Computed values

compound & space group & method & V/N [Å3/atom] \\
\hline
VSe2H & R3m & rVV10 & 16 \\